Compound, Space group, Method, Result
tetragonal Mn3In4Cl10, "I4/mmm, tetragonal", r2SCAN+U+rVV10, formation energy -1.29 eV/atom
C4H9B5La2O15, Cc, r2SCAN+rVV10, elastic constant (C11) 70.9 GPa; elastic constant (C12) 31.8 GPa; elastic constant (C13) 30.7 GPa; elastic constant (C22) 73.4 GPa; elastic constant (C23) 29.4 GPa; elastic constant (C33) 151 GPa
monoclinic BaMnAlF7, "C2/c, monoclinic", r2SCAN+U, volume 12.9 Å³/atom
Li2Sr3Tl, P-3m1, r²SCAN, wavelength (dip in reflectance) 620 nm; reflectance (dip in reflectance) 50 %
orthorhombic Na2LiTlBr4, "Cmcm, orthorhombic", r2SCAN+rVV10, field gradient Vzz (Na) 0.23 ×10²¹ V/m²; field gradient's asymmetry (Na) 0.22; quadrupole coupling size (Na) 0.589 MHz; highest NQR line (Na) 0.297 MHz; field gradient Vzz (Li) 0.007 ×10²¹ V/m²; field gradient's asymmetry (Li) 0.37
Rh2PtZn3, P-3m1, r²SCAN, plasma frequency 6.03 eV; rms Fermi velocity 7.58 ×10⁵ m/s; resistivity times mean free path 11.1 ×10⁻¹⁶ Ω m²; lowest plasma frequency 5.55 eV; highest plasma frequency 6.25 eV; resistivity times mean free path along best axis 10.4 ×10⁻¹⁶ Ω m²
tetragonal Nb2NiAu, "P4/mmm, tetragonal", r²SCAN, mean Bader basin volume (Nb) 14.4 Å³; mean Bader basin volume (Ni) 13.6 Å³; mean Bader basin volume (Au) 20.5 Å³
Rb2SrP4O12, I-4, r²SCAN, electron mass (in the ab plane) 0.52 m_e; electron mass (along c) 0.55 m_e
triclinic LiCrV(P2O7)2, "P1, triclinic", r2SCAN+U shifted to the HSE06 gap, refractive index at 589 nm (at 40° from b) 1.77; refractive index at 589 nm (at 39° from c) 1.81; refractive index at 589 nm (at 44° from a) 1.85
hexagonal BaCrS3, "P63/mmc, hexagonal", r²SCAN, plasma frequency 1.05 eV; rms Fermi velocity 1.00 ×10⁵ m/s; resistivity times mean free path 61.5 ×10⁻¹⁶ Ω m²; lowest plasma frequency 0.80 eV; highest plasma frequency 1.16 eV; resistivity times mean free path along best axis 52.0 ×10⁻¹⁶ Ω m²
ZrRh2Si2, P21/m, r²SCAN, nearest neighbours (Rh–Si) 2.25 Å; nearest neighbours (Zr–Si) 2.90 Å
tetragonal TiPd2Cu, "I4/mmm, tetragonal", r²SCAN, field gradient Vzz (Ti) -1.28 ×10²¹ V/m²; field gradient's asymmetry (Ti) 0.00; quadrupole coupling size (Ti) 7.66 MHz; highest NQR line (Ti) 1.64 MHz; field gradient Vzz (Pd) 3.39 ×10²¹ V/m²; field gradient's asymmetry (Pd) 0.00
tetragonal KAgC2, "P4/mmm, tetragonal", r²SCAN, mean electron effective mass 0.56 m_e
monoclinic Na5PuS5, "C2/m, monoclinic", r²SCAN, volume 24.2 Å³/atom
Ce2Zr2O7, Fd-3m, r2SCAN+U, bulk over shear modulus 2.10; longitudinal sound speed 6.73 km/s; transverse sound speed 3.64 km/s; mean sound speed 4.06 km/s; Debye temperature 500 K; minimum lattice thermal conductivity 1.3 W/(m K)
hexagonal CaMg7, "P-6m2, hexagonal", r²SCAN, unscreened plasma energy of free electrons 5.01 eV; least unscreened plasma energy over polarisations 4.42 eV; lowest plasmon 10.51 eV; plasmonic quality −ε1/ε2 at 633 nm 3.3; sunlight absorbed by an opaque piece 12 %; daylight through a 10 nm film 35 %